La7PtNb24O72 (space group P1)
functional: DFT (r2SCAN)
density: 5.17 g/cm³
energy above competing phases: 40 meV/atom
cohesive energy: 6.78 eV/atom

ScTiGe$_4$ (space group Amm2)
functional: DFT (r2SCAN)
density: 6.17 g/cm³
energy above competing phases: 36 meV/atom
cohesive energy: 4.53 eV/atom
states at Fermi level: 0.30 per eV per atom

Mn10Pb3Sn3 (space group P-62m)
functional: DFT (r2SCAN)
density: 7.97 g/cm³
energy above competing phases: 183 meV/atom
cohesive energy: 3.02 eV/atom
states at Fermi level: 0.58 per eV per atom

Y$_{15}$Ag$_{16}$GaSe$_{32}$ (space group P1)
functional: revTPSS
density: 6.08 g/cm³

AgVP2Se6 (space group P1)
functional: r²SCAN+rVV10
density: 4.91 g/cm³
energy above competing phases: -24 meV/atom
cohesive energy: 3.51 eV/atom

Mn$_6$Co$_5$Ga (space group P3m1)
functional: DFT (r2SCAN)
density: 8.04 g/cm³
energy above competing phases: 50 meV/atom
cohesive energy: 3.99 eV/atom
states at Fermi level: 0.48 per eV per atom

Ba$_{12}$Ru$_3$VO$_{28}$ (space group P1)
functional: DFT (r2SCAN)
density: 5.69 g/cm³
energy above competing phases: 168 meV/atom
cohesive energy: 5.02 eV/atom

LaPd$_2$Ge$_2$ (space group I4/mmm)
functional: DFT (r2SCAN)
density: 8.47 g/cm³
energy above competing phases: -27 meV/atom
cohesive energy: 4.86 eV/atom
states at Fermi level: 0.52 per eV per atom

Gd$_3$Ru$_2$In$_4$ (space group P-6)
functional: DFT (r2SCAN)
density: 9.16 g/cm³
energy above competing phases: -1 meV/atom
cohesive energy: 4.29 eV/atom
states at Fermi level: 0.75 per eV per atom

BaCoSiO$_4$ (space group P6$_3$)
functional: DFT (r2SCAN)
density: 4.61 g/cm³
energy above competing phases: 35 meV/atom
cohesive energy: 5.88 eV/atom

FeNbO$_4$ (space group C2/m)
functional: r²SCAN+rVV10
density: 4.65 g/cm³
energy above competing phases: 18 meV/atom
cohesive energy: 6.27 eV/atom

ZrGeTe$_3$ (space group Pnma)
functional: DFT (r2SCAN)
density: 5.40 g/cm³
energy above competing phases: 43 meV/atom
cohesive energy: 3.91 eV/atom

TiTaSi (space group I4/mmm)
functional: DFT (r2SCAN)
density: 9.13 g/cm³
energy above competing phases: 76 meV/atom
cohesive energy: 6.37 eV/atom
states at Fermi level: 0.40 per eV per atom

Sc$_5$Ga$_2$Sb (space group Cmcm)
functional: DFT (r2SCAN)
density: 4.66 g/cm³
energy above competing phases: -17 meV/atom
cohesive energy: 4.30 eV/atom
states at Fermi level: 0.48 per eV per atom

Lu$_8$TiGe$_3$O$_{20}$ (space group P1), spin-paired calculation
functional: DFT (r2SCAN)
density: 7.61 g/cm³
cohesive energy: 6.63 eV/atom

TlTb$_4$Se$_3$ (space group I4/mmm)
functional: r²SCAN+rVV10
density: 8.85 g/cm³
energy above competing phases: -9 meV/atom
states at Fermi level: 0.25 per eV per atom

warwickite-type MgGaO(BO$_3$)
functional: r²SCAN+rVV10
density: 4.30 g/cm³
energy above competing phases: -4 meV/atom
cohesive energy: 5.85 eV/atom

Pb$_{31}$MoSe$_{32}$ (space group I4/mmm)
functional: r²SCAN+rVV10
density: 8.19 g/cm³
energy above competing phases: 32 meV/atom
cohesive energy: 3.58 eV/atom
states at Fermi level: 0.10 per eV per atom

Sc$_5$Sb$_4$Te (space group Immm)
functional: r²SCAN+rVV10
density: 5.55 g/cm³
energy above competing phases: 5 meV/atom
cohesive energy: 4.67 eV/atom
states at Fermi level: 0.26 per eV per atom

Mg3HgS4 (space group I-42m)
functional: r²SCAN+rVV10
density: 3.60 g/cm³
energy above competing phases: 56 meV/atom
cohesive energy: 3.59 eV/atom

fcc La (space group Fm-3m), spin-paired calculation
functional: r²SCAN+rVV10
density: 6.43 g/cm³
cohesive energy: 4.20 eV/atom
states at Fermi level: 1.888 per eV per atom
experiment: La (P63/mmc): cohesive energy = 431 kJ/mol (heat of atomisation); La (fcc, Fm-3m): density = 6.15 g/cm³ (293 K)

PrCuSi (space group P6$_3$/mmc)
functional: DFT (r2SCAN)
density: 6.21 g/cm³
energy above competing phases: -39 meV/atom
states at Fermi level: 0.41 per eV per atom

CuZr$_{24}$W$_7$N$_{48}$ (space group Cm)
functional: DFT (r2SCAN)
density: 7.04 g/cm³
cohesive energy: 6.64 eV/atom
states at Fermi level: 0.18 per eV per atom

Ag4(SO4)Te (space group P213)
functional: DFT (r2SCAN)
density: 6.51 g/cm³
energy above competing phases: -13 meV/atom
cohesive energy: 3.56 eV/atom

Pt$_3$Sb$_4$Se$_2$ (space group P31m)
functional: r²SCAN+rVV10
density: 10.13 g/cm³
energy above competing phases: 126 meV/atom
cohesive energy: 4.26 eV/atom
states at Fermi level: 0.33 per eV per atom

NiAs-type CoSb
functional: DFT (r2SCAN)
density: 8.96 g/cm³
energy above competing phases: 68 meV/atom
states at Fermi level: 0.49 per eV per atom
experiment: density = 8.8 g/cm³ (hexagonal, 298 K)

TmAuMo2O8 (space group Pmmn)
functional: hybrid DFT (HSE06)
density: 5.25 g/cm³
energy above competing phases: 64 meV/atom

NbSiSb (space group P4/nmm)
functional: DFT (r2SCAN)
density: 7.34 g/cm³
energy above competing phases: -26 meV/atom
cohesive energy: 4.99 eV/atom
states at Fermi level: 0.16 per eV per atom

Fe$_2$CrGe (space group Fm-3m)
functional: DFT (r2SCAN)
density: 8.15 g/cm³
energy above competing phases: 176 meV/atom
cohesive energy: 4.05 eV/atom
states at Fermi level: 0.86 per eV per atom

Fe$_8$Al (space group R-3)
functional: DFT (r2SCAN)
density: 7.41 g/cm³
energy above competing phases: 1 meV/atom
cohesive energy: 4.64 eV/atom
states at Fermi level: 0.49 per eV per atom

CaPd3P16F48 (space group R3m)
functional: r²SCAN+rVV10
density: 2.66 g/cm³
energy above competing phases: 137 meV/atom
cohesive energy: 4.11 eV/atom

Mg$_8$Cd$_4$Zn$_3$SnS$_{16}$ (space group Cm), spin-paired calculation
functional: r²SCANh
density: 3.32 g/cm³